I-42d AgInS2(110) on P-4m2 AlGaAs2(100) [zincblende (110)] was studied in r2SCAN+rVV10 (remark: not checked against measurements), where its valence band offset of AgInS₂ with respect to AlGaAs₂ equals -0.59 eV and its conduction band offset of AgInS₂ with respect to AlGaAs₂ equals -1.17 eV. the F4̄3m HoAuSn (100)/P4̄m2 CdZnTe₂ (100) [zincblende (110)] heterojunction was studied in r2SCAN+rVV10 with HSE06 band edges (remark: 4f levels left out), where its valence band offset of HoAuSn with respect to CdZnTe₂ equals 0.74 eV and its conduction band offset of HoAuSn with respect to CdZnTe₂ equals -0.75 eV. Measurements on the interface of MgO with SrTiO3 find a valence band offset of 0 eV (in size). Fm-3m MgO(100) on Pm-3m SrTiO3(100) was studied in r2SCAN+rVV10 with HSE06 band edges (remark: this method missed its lab check), where its valence band offset of MgO with respect to SrTiO₃ equals -0.34 eV. Within r2SCAN+rVV10 with HSE06 band edges, the P4/nmm SnO (001)/F4̄3m NbRuSb (100) heterojunction is found to have a valence band offset of SnO with respect to NbRuSb of 0.59 eV and a conduction band offset of SnO with respect to NbRuSb of -0.16 eV.